Relaxed structures from a DFT study of an ordered monolayer of the thiol C11H22S (R-SH → RS* + ½ H2, R = undec-10-enyl) on bare NiAl(110)

They can include metastable forms, forms that only their symmetry keeps from distorting, and reference structures, such as a clean host or a free molecule. Many lattices were held, and may come from another functional. Learned potentials proposed many of the starting structures, and made any amorphous part.

A slab (8 Al, 11 C, 21 H, 8 Ni and 1 S atoms), relaxed in rev-vdW-DF2 with the first 8 atoms held:
49
Lattice="5.7149 0 0 0 4.0411 0 0 0 42" pbc="T T F"
Al 1.429 0 1
Al 4.286 0 1
Ni 0 2.021 1
Ni 2.857 2.021 1
Ni 0 0 3.021
Ni 2.857 0 3.021
Al 1.429 2.021 3.021
Al 4.286 2.021 3.021
Al 1.429 0.063 5.06
Al 4.285 0.057 5.055
Ni 0.009 2.077 5.068
Ni 2.848 2.078 5.07
Ni 2.924 0.049 7.07
Ni 5.644 0.047 7.069
Al 1.429 2.105 7.071
Al 4.286 2.094 7.111
S 1.432 0.468 8.777
H 3.294 2.543 10.054
H 0.831 2.267 10.32
C 1.502 1.396 10.408
H 3.588 0.912 10.681
C 2.923 1.791 10.777
H 1.077 0.692 11.144
H 4.795 3.523 11.951
C 2.994 2.347 12.203
H 2.322 3.221 12.293
H 5.082 1.88 12.533
C 4.404 2.748 12.639
H 2.599 1.59 12.909
H 0.527 0.428 13.888
C 4.456 3.259 14.079
H 3.77 0.08 14.188
H 0.832 2.809 14.41
C 0.14 3.663 14.543
H 4.062 2.474 14.755
H 1.945 1.334 15.831
C 0.18 0.088 15.998
H 5.193 0.932 16.138
H 2.284 3.71 16.314
C 1.575 0.504 16.465
H 5.515 3.32 16.652
H 3.384 2.255 17.808
C 1.611 0.938 17.938
H 0.872 1.754 18.074
C 2.962 1.416 18.379
H 1.278 0.107 18.585
C 3.665 0.909 19.394
H 4.645 1.309 19.666
H 3.287 0.074 19.99

A slab (8 Al, 11 C, 21 H, 8 Ni and 1 S atoms), relaxed in rev-vdW-DF2 with the first 8 atoms held:
49
Lattice="5.7149 0 0 0 4.0411 0 0 0 42" pbc="T T F"
Al 1.429 0 1
Al 4.286 0 1
Ni 0 2.021 1
Ni 2.857 2.021 1
Ni 0 0 3.021
Ni 2.857 0 3.021
Al 1.429 2.021 3.021
Al 4.286 2.021 3.021
Al 1.429 0.064 5.061
Al 4.287 0.057 5.055
Ni 0.01 2.077 5.064
Ni 2.849 2.079 5.065
Ni 2.922 0.049 7.065
Ni 5.649 0.049 7.066
Al 1.43 2.11 7.07
Al 4.287 2.096 7.105
S 1.436 0.49 8.781
H 3.324 2.547 10.065
H 0.859 2.308 10.308
C 1.512 1.426 10.406
H 3.59 0.909 10.688
C 2.938 1.798 10.782
H 1.069 0.734 11.144
H 4.85 3.467 11.978
C 3.011 2.346 12.211
H 2.362 3.237 12.303
H 5.08 1.814 12.559
C 4.428 2.703 12.661
H 2.59 1.595 12.911
H 0.605 0.306 13.922
C 4.485 3.212 14.101
H 3.829 0.057 14.205
H 0.837 2.682 14.462
C 0.178 3.564 14.58
H 4.055 2.442 14.773
H 2.022 1.195 15.871
C 0.222 0.001 16.031
H 5.261 0.868 16.157
H 2.312 3.565 16.362
C 1.625 0.379 16.507
H 5.527 3.251 16.69
H 3.458 2.107 17.858
C 1.664 0.818 17.978
H 0.937 1.646 18.108
C 3.02 1.274 18.425
H 1.314 4.034 18.625
C 3.708 0.757 19.447
H 4.69 1.142 19.729
H 3.311 3.97 20.041

A slab (8 Al, 11 C, 21 H, 8 Ni and 1 S atoms), relaxed in rev-vdW-DF2 with the first 8 atoms held:
49
Lattice="-2.8575 4.0411 0 -2.8575 -4.0411 0 0 0 42" pbc="T T F"
Ni -2.857 -2.02 1
Al -4.286 0 1
Al -1.429 0 1
Ni -2.857 2.021 1
Al -1.429 -2.021 3.021
Ni -2.857 0 3.021
Ni 0 0 3.021
Al -1.429 2.021 3.021
Ni -2.885 -2.067 5.049
Al -1.455 -0.056 5.039
Al -4.265 -0.033 5.055
Ni -2.816 1.98 5.095
Ni -0.039 -0.035 6.919
Ni -2.861 -0.023 7.118
Al -4.29 1.994 7.062
Al -1.434 1.919 7.252
S -3.797 -0.707 9.07
H -2.171 -2.424 9.727
H -0.882 -0.305 9.97
C -2.624 -1.552 10.23
C -1.564 -0.613 10.784
H -3.271 -1.934 11.038
H -2.046 0.308 11.162
H -3.172 1.834 11.528
H -4.673 -0.124 11.775
C -3.638 2.759 11.916
C -5.42 -0.398 12.542
H -1.486 -1.608 12.704
H -3.017 -3.487 12.875
H -1.465 2.001 13.429
H -2.841 -0.009 13.613
C -4.734 -1.06 13.737
C -3.626 -0.217 14.364
H -2.637 2.752 14.509
H -4.038 0.77 14.648
H -2.542 -1.834 15.32
C -3.014 -0.872 15.6
H -1.151 0.254 15.667
H -3.827 -1.131 16.303
C -1.999 0.003 16.332
H -2.476 0.967 16.592
H -3.727 2.49 17.356
C -1.473 -0.663 17.613
H -2.344 -1.042 18.179
H -4.565 -0.789 18.52
C -0.69 0.254 18.498
C -5.135 0.077 18.867
H -1.235 1.132 18.872
H -4.616 0.779 19.526

A slab (20 Al, 22 C, 42 H, 20 Ni and 2 S atoms), relaxed in rev-vdW-DF2 with the first 20 atoms held:
106
Lattice="2.8575 8.0821 0 -5.7149 4.0411 0 0 0 42" pbc="T T F"
Ni -2.857 2.021 1
Ni 0 2.021 1
Al -4.286 4.041 1
Al -1.429 4.041 1
Al 1.429 4.041 1
Ni -2.857 6.062 1
Ni 0 6.062 1
Al -1.429 8.082 1
Al 1.429 8.082 1
Ni -2.858 10.103 1
Ni 0 0 3.021
Al -1.429 2.021 3.021
Ni -2.857 4.041 3.021
Ni 0 4.041 3.021
Al -4.286 6.062 3.021
Al -1.429 6.062 3.021
Al 1.429 6.062 3.021
Ni -2.857 8.082 3.021
Ni 0 8.082 3.021
Al -1.429 10.103 3.021
Ni -2.836 2.017 5.04
Al -4.277 4.054 5.024
Al -1.438 4.075 4.998
Ni -2.849 6.092 5.04
Al -4.265 8.101 5.048
Ni -0.01 2.027 5.059
Ni 0.013 6.093 5.097
Al -1.459 8.104 5.088
Al 1.427 8.105 5.098
Ni -2.888 10.138 5.112
Ni -0.045 4.047 6.905
Ni -5.556 4.03 7.036
Ni -2.826 4.07 6.967
Al -1.435 2.127 7.133
Al -4.26 6.063 7.108
Ni -0.129 8.046 7.077
Al -1.383 10.133 7.099
Al -1.467 6.049 7.179
Al 1.393 6.092 7.211
Ni -2.919 8.074 7.156
S 1.45 8.435 8.631
S -3.529 9.032 9.144
H 0.064 3.784 9.276
C 0.702 4.301 10.017
H -0.31 6.197 9.957
H -3.14 2.304 10.133
H -0.871 8.728 10.271
C 1.266 8.913 10.429
H -0.8 1.573 10.63
H -2.041 4.536 10.584
H 1.081 3.55 10.734
C -0.067 5.416 10.707
C -0.135 9.439 10.689
H 1.484 7.991 10.992
C -1.368 4.947 11.363
H -2.228 6.929 11.39
H 0.578 5.903 11.462
H -2.57 9.479 11.924
H -1.976 11.138 11.859
H -4.109 5.404 11.977
H -1.158 4.122 12.071
C -2.06 6.094 12.1
C -0.435 9.655 12.176
C -1.856 10.178 12.4
H -2.563 2.285 12.608
H -0.301 8.702 12.722
C -3.385 5.713 12.758
H -1.373 6.489 12.876
H -4.124 7.739 12.949
H -3.238 4.823 13.4
H -0.308 2.108 13.5
H 1.352 6.165 13.561
C -3.979 6.849 13.592
H 1.966 7.825 13.551
C -2.227 10.363 13.87
C 2.066 6.848 14.063
C 0.413 2.451 14.269
H -0.353 4.473 14.357
H -3.244 7.157 14.362
H -2.116 9.4 14.406
H -1.517 11.06 14.354
H -2.201 2.831 14.944
H -5.149 5.632 14.949
C -0.198 3.618 15.044
H -0.468 6.938 15.159
H 0.201 8.573 15.265
C 1.664 6.998 15.529
C -1.533 3.263 15.716
H -2.42 5.285 15.661
C 0.258 7.565 15.714
H 0.514 3.971 15.815
H 1.732 6.012 16.026
H 2.396 7.647 16.05
C -2.205 4.448 16.34
H -1.379 2.474 16.473
H -2.343 7.727 16.791
C -0.169 7.639 17.187
C -1.542 8.212 17.368
C -2.534 4.561 17.63
H -0.146 6.613 17.604
H 0.562 8.235 17.763
H -3.009 5.46 18.028
C -1.847 9.249 18.153
H -2.868 9.627 18.239
H -2.332 3.753 18.339
H -1.08 9.761 18.742

A slab (20 Al, 22 C, 42 H, 20 Ni and 2 S atoms), relaxed in rev-vdW-DF2 with the first 20 atoms held:
106
Lattice="-8.5724 8.0821 0 -2.8575 -4.0411 0 0 0 42" pbc="T T F"
Ni -2.857 -2.02 1
Al -4.286 0 1
Al -1.429 0 1
Ni -8.572 2.021 1
Ni -5.715 2.021 1
Ni -2.858 2.021 1
Al -10.001 4.041 1
Al -7.144 4.041 1
Al -4.286 4.041 1
Ni -8.572 6.062 1
Al -4.286 -2.021 3.021
Al -1.429 -2.021 3.021
Ni -5.715 0 3.021
Ni -2.857 0 3.021
Ni 0 0 3.021
Al -7.144 2.021 3.021
Al -4.286 2.021 3.021
Ni -8.572 4.041 3.021
Ni -5.715 4.041 3.021
Al -7.144 6.062 3.021
Ni -5.713 2.05 5.026
Al -10.015 4.082 5
Ni -8.558 6.079 5.031
Ni -2.881 -1.972 5.128
Al -7.166 0.028 5.075
Al -4.26 0.047 5.076
Al -1.445 0.03 5.079
Ni -8.608 2.055 5.09
Ni -2.827 2.064 5.077
Al -7.118 4.064 5.067
Ni -8.622 4.034 6.905
Ni -11.367 4.076 6.94
Ni -5.709 0.033 6.972
Ni -2.84 0.016 7.139
Al -7.122 2.013 7.083
Al -4.302 2.059 7.104
Ni -5.758 4.035 7.169
Al -9.963 6.074 7.153
Al -4.271 -1.932 7.29
Al -7.193 6.125 7.272
S -1.962 0.715 9.125
H -8.43 3.773 9.162
S -6.333 4.995 9.163
H -3.54 2.508 9.648
H -4.921 0.411 9.764
C -7.809 4.22 9.962
H -8.961 6.041 10.129
C -3.183 1.612 10.193
H -10.467 4.077 10.5
H -7.431 3.388 10.581
C -4.349 0.751 10.651
C -8.641 5.198 10.774
H -2.59 1.965 11.054
H -5.578 2.469 11.093
H -3.968 -0.16 11.15
H -7.101 0.478 11.155
C -9.871 4.484 11.34
H -2.562 -1.865 11.591
C -5.265 1.534 11.596
H -8.04 5.641 11.589
H -9.542 3.609 11.936
H -1.121 0.146 11.999
C -6.501 0.755 12.043
C -2.185 -2.707 12.205
H -6.184 -0.197 12.513
H -4.689 1.851 12.487
H -7.705 2.48 12.56
H -6.392 4.56 12.651
C -3.359 -3.471 12.813
C -7.374 1.533 13.027
H -10.156 5.83 13.015
H -4.592 -1.73 13.196
H -8.685 7.784 13.383
H -3.193 0.291 13.48
C -5.741 4.801 13.513
C -4.226 -2.623 13.741
H -6.767 1.83 13.902
H -5.418 3.827 13.928
H -9.667 2.52 14.192
H -8.507 4.728 14.207
C -2.56 0.655 14.313
H -3.601 -2.24 14.568
C -6.535 5.56 14.577
H -2.196 -0.254 14.83
H -5.245 0.481 14.769
H -3.68 2.444 14.787
C -7.795 4.836 15.048
C -3.415 1.484 15.271
H -8.733 1.698 15.448
H -7.536 3.808 15.36
C -4.705 0.773 15.693
H -8.774 6.579 15.922
H -4.474 -0.17 16.219
H -2.825 1.751 16.168
H -5.695 2.675 16.23
C -8.483 5.554 16.218
C -5.603 1.624 16.541
H -2.507 -1.683 16.777
C -9.669 4.815 16.757
C -2.303 -2.739 16.981
H -9.502 3.755 16.986
H -7.735 5.664 17.031
H -3.125 -3.332 17.39
C -6.282 1.208 17.614
H -6.218 0.174 17.966
H -6.927 1.883 18.18

A slab (20 Al, 22 C, 42 H, 20 Ni and 2 S atoms), relaxed in rev-vdW-DF2 with the first 20 atoms held:
106
Lattice="-8.5724 8.0821 0 -2.8575 -4.0411 0 0 0 42" pbc="T T F"
Ni -2.857 -2.02 1
Al -4.286 0 1
Al -1.429 0 1
Ni -8.572 2.021 1
Ni -5.715 2.021 1
Ni -2.858 2.021 1
Al -10.001 4.041 1
Al -7.144 4.041 1
Al -4.286 4.041 1
Ni -8.572 6.062 1
Al -4.286 -2.021 3.021
Al -1.429 -2.021 3.021
Ni -5.715 0 3.021
Ni -2.857 0 3.021
Ni 0 0 3.021
Al -7.144 2.021 3.021
Al -4.286 2.021 3.021
Ni -8.572 4.041 3.021
Ni -5.715 4.041 3.021
Al -7.144 6.062 3.021
Al -4.3 0.025 5.031
Ni -2.867 2.038 5.001
Al -7.117 4.079 5.048
Ni -2.84 -1.994 5.079
Al -7.135 0.027 5.066
Al -1.416 0.028 5.077
Ni -8.582 2.06 5.053
Ni -5.693 2.068 5.052
Al -10.035 4.077 5.061
Ni -8.583 6.082 5.175
Ni -8.578 4.011 6.916
Ni -5.682 0.042 7.013
Ni -2.914 0.042 6.963
Ni -2.893 -3.996 7.132
Al -4.339 -1.976 7.086
Al -7.119 1.995 7.08
Ni -5.66 3.993 7.081
Al -4.25 2.043 7.215
Al -7.137 6.128 7.188
Al -1.455 -1.915 7.258
S -6.905 4.532 8.881
S -10.634 4.847 9.123
H -3.597 -1.393 9.582
H -2.149 0.532 9.637
H -7.99 1.84 9.879
C -3.294 -2.298 10.142
C -5.877 5.186 10.303
C -1.653 0.925 10.548
H -2.935 2.655 10.749
H -5.349 4.298 10.691
H -4.474 0.71 10.903
H -7.207 6.759 10.902
H -2.727 -1.963 11.028
H -1.333 0.043 11.136
H -8.501 4.617 11.113
C -2.64 1.774 11.354
C -6.751 5.857 11.35
C -3.89 1.014 11.793
C -7.85 4.969 11.934
H -4.985 -1.865 12.249
H -8.944 2.173 12.161
H -3.585 0.076 12.298
H -5.108 2.751 12.257
H -6.686 0.859 12.446
H -7.4 4.062 12.386
H -9.064 6.65 12.512
H -10.495 4.553 12.592
C -4.769 1.82 12.751
C -8.705 5.705 12.966
C -5.981 1.052 13.277
C -9.913 4.913 13.462
H -5.651 0.055 13.628
H -4.15 2.148 13.608
H -8.084 6.006 13.832
H -2.537 -1.413 13.864
H -1.25 0.68 13.92
H -9.571 4.004 13.994
H -7 2.78 14.113
H -5.836 4.988 14.154
C -2.251 -2.352 14.379
C -6.699 1.762 14.425
C -3.515 -3.088 14.815
C -7.921 1.008 14.943
H -3.381 0.812 15.217
H -4.781 4.005 15.168
H -1.678 -2.042 15.273
H -4.64 -1.305 15.317
H -0.377 -0.005 15.291
H -5.984 1.899 15.26
C -4.389 -2.282 15.775
H -8.821 2.691 15.994
C -2.829 1.036 16.152
C -8.522 1.648 16.203
H -2.601 0.059 16.613
H -3.819 -2.05 16.694
H -3.837 2.893 16.803
C -6.826 4.924 16.759
H -8.251 6.491 16.841
H -7.724 1.697 16.971
H -6.643 3.861 16.961
C -8.032 5.434 17.02
C -3.711 1.834 17.066
H -8.839 4.825 17.436
C -4.336 1.36 18.148
H -4.233 0.315 18.457
H -4.97 1.997 18.768
